First-principles data

compound & space group & system & functional & remark & result \\
\hline
α-quartz SiO2 & P3_221 & nitrogen dopant on an oxygen site paired with a sulfur dopant on an oxygen site (N_O–S_O), lowest-energy configuration for each charge state & hybrid DFT (HSE06) & not checked against measurements & lowest of the three principal elastic dipole components, charge +1, Fermi level pinned to the VBM (positive = lattice dilation) -8.8 eV; intermediate principal double-force moment of the defect (elastic dipole, positive = expansive), charge +1, Fermi level at the top of the valence band -1.9 eV; highest elastic dipole principal value for the defect with charge +1, Fermi level at the top of the valence band (expansion positive) 3.9 eV \\
hydroxylated m-HfO2(-111) with 2.3 terminal and 2.3 bridging OH groups per nm² & - & band of the symmetric Hf-O stretch of O bonded to two Hf and Mo (mixed with the antisymmetric Mo-F stretch of F bonded to Hf and Mo; Hf-O stretch of OH bonded to two Hf; one mode per cell) at the reacting site before the step O-MoF5* + H2O → O-MoF4(OH)* + HF (earlier: MoF6 binds at O-H and loses F as HF), computational cell 1.3 nm² in area & DFT (PBEsol) & not checked against measurements; other bonds also changed, which the equation doesn't show; less sure, as it couples to atoms that were held & integrated IR absorption intensity per cell, polarised along the surface normal 0.1 km/mol \\
amorphous 1:4:1 indium-gallium-zinc oxide & - & In atom (bonded to 6 O at 2.04 to 2.58 Å), quenched sample no. 7, free of defects & r²SCAN with semicore states & such values missed their lab check, which had only other elements; a learned potential made the glass & nuclear quadrupole interaction constant C_Q(¹¹⁵In) -230 MHz \\
step CH3OH* → CH2OH* + H* on DMBD-precovered Ru(0001) (1.3 DMBD/nm²) & - & 1.59 nm² cell, dmbd: 2,3-dimethylbutadiene & RPBE//rev-vdW-DF2 & not checked against measurements & reaction energy with each species adsorbed separately 0.07 eV \\
hydroxylated α-Al2O3(0001) slab carrying 15.3 bridging OH groups per square nanometer of surface & - & Cl atom (in CH3AlClO3; bonded to Al; accepting an H bond from O) of the adsorbed product of the step O-AlMeCl* + O3 → O-AlCl(OOOMe)* (earlier: AlMe2Cl monomer binds at O-H and loses Me as CH4), coverage 0.73 × 10¹⁴ cm⁻² & HSE06 ΔSCF on r²SCAN+rVV10 geometries & its lab check passed, but had no case like this; the product may have lower forms & Cl 2p3/2 core ionization energy (relative to the vacuum level of the surface with no adsorbate, calibrated using one experimental peak) 202.38 eV \\
β-Si3N4(0001) surface with 6.0 NH2 groups and 6.0 NH groups per nm² & - & etch step (*N)2(*NH)Si(CH3) + HF(g) + H2O(g) → (*N)2SiF(CH3)···*NH2 + H2O(g) (HF adding across the Si-N back bond (to *NH), with H2O as the proton's relay), simulation box with 1.50 nm² in-plane area & r²SCAN+rVV10 & this method missed its lab check on barriers; a better way to the gas may need less; a proton is already shared or passed in the adsorbed state & effective barrier (largest energy rise from an earlier to a later state along the pathway, including desorption) 2.00 eV \\
HfZrO4 & Pc & oxygen–zirconium divacancy (V_O–V_Zr), O position, neighbour shell 2 Hf + 1 Zr averaging 2.11 Å, spin moment 0 μB at q = +2, 1 μB at q = +1, metastable at q = +2 & DD-r²SCAN & - & mass-weighted displacement ΔQ between charge states +2 and +1 6.92 amu^½ Å; largest atomic displacement between the +2 and +1 charge states 0.87 Å \\